Within rev-vdW-DF2, the reaction MoH2Cp2* + O* → MoH2(Cp)* + cyclo[CH(O)CHCHCHCH]* on Mo(111) (remark: the barrier may be far too high, as the path may not begin at the reactant's lowest pose; DFT didn't follow the whole path) is found to have a Mo-C distance in the transition state (breaking bond) of 3.04 Å, a C-O distance in the transition state (forming bond) of 1.82 Å, a magnitude of the transition state's imaginary frequency (rigid slab) of 430 cm-1, a net Bader charge on the adsorbate in the transition state of -2.52 e and a zero-point correction to the forward barrier of -0.02 eV.

a Ga dangling bond with three N back-bonds plus an added Br atom near the interface between Si₃N₄ and the polar faces of GaN (0.6 Å into the GaN from interface 1, the Ga face, (0001), of GaN against Si3N4) was studied in DFT-HSE06 (remark: one site in one model; the site was built around H, so may be tight; a lower structure may be missing; the passivant also bonds to other atoms; not checked against measurements), where its passivation reaction energy (negative if exothermic) exchanging atoms with Br2 molecules (Fermi level at mid-gap of GaN) equals 0.14 eV and its passivation reaction energy (negative if exothermic) from HBr, releasing 1/2 H2 (Fermi level at mid-gap of GaN) equals 0.68 eV.

Within rev-vdW-DF2, SiBr₃Cl adsorbed on the Si-terminated HfSi(210) surface (b < c < a) is found to have a shortest bond from adsorbate Br to surface Hf of 2.84 Å, a Cl-Si bond length within the adsorbate of 2.05 Å and a longest Si-Br bond length within the adsorbate of 2.30 Å.

A Zn atom (bonded to 4 O; 3.74 Å from the defect) at an O vacancy with one H 3.1 Å away (charge -1; as H on metal; the missing O was bonded to 1 Ga and 2 Zn; the metals nearest to the vacant site are Zn at 1.6 Å, Ga at 1.6 Å, Zn at 2.2 Å, Zn at 2.6 Å and In at 3.3 Å) in amorphous oxide with a metal composition of In:Ga:Zn = 2:1:1 was studied in HSE06 on r²SCAN geometries (remark: such values missed their lab check; a learned potential made the glass; the structure isn't a minimum in HSE06; it may ionize in a larger cell; metals trap two of the electrons, and in HSE06 such forms are almost never as stable as charge +1), where its quadrupole coupling C_Q of ⁶⁷Zn equals 21.5 MHz.